Calculated properties

compound & symmetry & theory & result \\
\hline
Li2Cr3S6 & C2/m & DFT-PBE & maximum on-site magnetic moment 2.39 μB; saturation magnetisation μ_0M_s 0.00 T; magnitude of the spin polarization at the Fermi level 0.0 % \\
Tl4CuO2I2 & Ibam & DFT-r2SCAN & maximum on-site magnetic moment 0.56 μB; saturation magnetisation μ_0M_s 0.00 T; energy by which FM order is favored over the best competing order -19 meV per magnetic atom \\
triclinic Sr$_{3}$Co$_{2}$O$_{7}$ & P$\bar{1}$ & r²SCAN+U & maximum on-site magnetic moment 2.89 μB; saturation magnetisation μ_0M_s 0.00 T; energy by which FM order is favored over the best competing order -166.3 meV per magnetic atom \\
rhombohedral FeCrO$_{3}$ & R3c & PBE+U & maximum on-site magnetic moment 3.79 μB; saturation magnetisation μ_0M_s 0.00 T; energy by which FM order is favored over the best competing order -148 meV per magnetic atom \\